First-principles data

formula & space group & functional & remark & formation energy [eV/atom] \\
\hline
Ag$_{12}$InAu$_3$ & Im-3m, No. 229 & SCAN+rVV10 & doubtful: it includes the strain energy of another functional's geometry & -0.06 \\
B2 RhZn & - & r2SCAN+SOC & - & -0.43 \\
La3GeN & P4/mbm & DFT-HSE06 & doubtful: it includes the strain energy of another functional's geometry & -0.98 \\
Ba3ZnInGe2 & C2/c & DFT-PBEsol & - & -0.50 \\
CdZn$_3$S$_4$ & Cm, No. 8 & DFT-PBEsol & - & -0.76 \\
RuNiGaAl & Pmmm, No. 47 & DFT (LDA) & doubtful: it includes the strain energy of another functional's geometry & -0.57 \\
CaMgB8 & Pmn21 & SCAN & doubtful: it includes the strain energy of another functional's geometry & -0.24 \\
SnAsTe3 & P21/m & PBEsol+D3(BJ) & doubtful: it includes the strain energy of another functional's geometry & -0.06 \\
Ca$_3$InGa & Cmcm, No. 63 & DFT-r2SCAN & - & -0.43 \\
YCoSb$_2$ & P4/nmm, No. 129 & optB88-vdW & doubtful: it includes the strain energy of another functional's geometry & -0.55 \\
Pt$_2$Pd$_3$Zn$_2$ & C2/m, No. 12 & DFT-PBEsol & - & -0.34 \\
Ca$_5$AuZn$_4$ & P4/mmm, No. 123 & DFT-r2SCAN & - & -0.34 \\